| Crystal | Space group | Method | Remark | Result |
|---|---|---|---|---|
| C4H10CuN12 | P21/c | r²SCAN+rVV10 | - | C44 12.1 GPa; C55 13.3 GPa; C66 13.7 GPa; C15 8.1 GPa; C25 -4.0 GPa; C35 5.0 GPa |
| PdAg3Zn4 | Pmna | r2SCAN | - | reflectivity at 450 nm 60 %; reflectivity at 550 nm 64 %; reflectivity at 633 nm 75 %; reflectivity at 650 nm 76 % |
| NdCr2B6 | Immm | r2SCAN | - | E_f -0.52 eV atom⁻¹ |
| ZrNiP2 | Pnma | r2SCAN | - | Ni quadrupolar coupling constant C_Q (absolute value) 8.59 MHz; frequency of the uppermost Ni NQR line 4.32 MHz |
| ZrFe4Pd | F-43m | r2SCAN | - | small-sphere absorption in water over the 400–700 nm range 15 μm²/μm³; small-sphere absorption in water over the 700–1350 nm range 3.3 μm²/μm³ |
| CaRuB | P-6m2 | r2SCAN | - | interband ε_2 at 3 eV 11; interband ε_2 at 5 eV 5.6 |
| MnPt5Bi | P4/mmm | r2SCAN | metallic, and in good metals electrons carry most of the heat | ratio of bulk to shear moduli (K/G) 2.91; longitudinal speed of sound 3.87 km s⁻¹; speed of sound (transverse waves) 1.88 km s⁻¹; mean sound speed 2.11 km s⁻¹; T_Debye 242 K; minimum phonon thermal conductivity 0.63 W/m·K |
| PN2H | P212121 | r2SCAN | - | bulk modulus under hydrostatic loading 61.7 GPa |
| Cs2VO(P2O7) | Pnma | r²SCAN+U | - | first-neighbor distance r(P–O) 1.49 Å; first-neighbor distance r(V–O) 1.60 Å; first-neighbor distance r(Cs–O) 3.05 Å |
| Ba6Mg5Zn | Cmmm | r2SCAN | - | plasma frequency 3.44 eV; r.m.s. Fermi speed 4.94 ×10⁵ m/s; λ × ρ_0 21.2 ×10⁻¹⁶ Ω m²; plasma frequency along the direction where it is lowest 3.07 eV; ħω_p (max) 3.71 eV; product of resistivity and electron mean free path along the most favourable axis 18.2 ×10⁻¹⁶ Ω m² |
| Ba2YCr3O8 | P4/mmm | r²SCAN+U | - | E_f -2.80 eV atom⁻¹ |
| Ru3RhGa4 | Pmmm | r2SCAN | - | lightness in the CIE L*a*b* color space 69; color coordinate a* -5; b* value -4; CIELAB chroma C* 6 |